Computed values

compound, space group, system, functional, remark, result
Au2Sb, P4/nmm, -, PW91, doubtful: it includes the strain energy of another functional's geometry, formation energy from the elements 0.04 eV/atom
Ga2Al3NP4, Cm, -1% (100) biaxial strain, PBEsol, -, electron band mass 0.43 m₀
HfZrSe4, P-3m1, -, PBE+D3(BJ), without LO-TO splitting, highest phonon wavenumber at q = 0 (without LO–TO splitting) 259 cm^-1
Sn3Ge4Si3, R3m, [1-100]–[0001] shear strain: +1.8%, GFN1-xTB (tight binding), -, energy relative to the unstrained structure 0.570 meV per atom; shearing stress (τ) 0.388 GPa
In2ClI, Amm2, -, rVV10, -, unit-cell edge length a 4.744 angstrom; b lattice parameter 4.688 angstrom; unit-cell edge length c 12.43 angstrom; volumetric mass density 4.712 g cm⁻³; mean distance to the closest neighbouring atom 3.055 angstrom; minimum first-shell coordination distance d_min of In 2.896 angstrom
WReS2Se2, P-6m2, -1.6% biaxial strain in the (11-20) plane, rev-vdW-DF2, -, density of states within about 0.2 eV of the Fermi energy 0.359 states/eV per atom
Ba2ScGaO4F2, I4/mmm, "+1% biaxial strain in the (110) plane, other dimensions held", LDA, -, mean distance to the closest neighbouring atom 2.156 angstrom; minimum first-shell coordination distance d_min of F 2.062 angstrom; distance from fluorine to the furthest atom in its first coordination sphere 2.088 angstrom
LiOH, P4/nmm, +2% (001) biaxial strain, LDA, -, low-frequency dielectric constant 9.1